DFT results

V (Im-3m) by LDA -> density of states within about 0.2 eV of the Fermi level 1.687 states/eV per atom, mean Fermi velocity 4.234 10⁵ m/s
orthorhombic Pb2SnS3 (Amm2) by SevenNet-0 (machine-learned potential) -> formation energy -0.49 eV/atom
orthorhombic K2TlBr3 (Immm) by vdW-DF2 -> lowest optical phonon at the zone centre (negative if imaginary) 40.14 cm⁻¹
hexagonal PbTe (P63/mmc) by PBE0 -> calculated band gap 2.20 eV; vs expt.: PbTe (cubic, Fm-3m): band gap 0.31 eV (298 K)
HfWS2Te2 (P3m1) by rVV10 -> volume 24.4 Å³/atom
In2Ga2S5Se (C2) by WC (remark: doubtful: it includes the strain energy of another functional's geometry) -> formation energy -0.52 eV/atom
tetragonal MgScAl6 (P4/mmm), under biaxial strain of +1% in the (001) plane, other dimensions fixed by r2SCAN -> density of states within about 0.2 eV of the Fermi level 0.382 states/eV per atom, energy relative to the unstrained cell 2.316 meV/atom, mean in-plane stress, positive in tension 2.008 GPa
hexagonal Ni3Au (P63/mmc) by MACE-MPA-0 (machine-learned potential) -> formation energy 0.10 eV/atom
monoclinic RuCo2Ni (Cm), pressure: 16 GPa by LDA -> net magnetic moment 0.38 μB/atom
rhombohedral ordered Hg0.5Cd0.5S0.5Te0.5 (R3m) by rev-vdW-DF2 (remark: without LO-TO splitting) -> highest zone-center phonon frequency 246 cm-1
MnTiCl6 (R-3) by PBEsol+DMFT -> calculated band gap 2.36 eV
La3YLu2O9 (P3m1), -3% biaxial strain in the (10-10) plane, other dimensions held by r2SCAN (remark: doubtful) -> hole mass (harmonic mean over directions) 3.592 m_e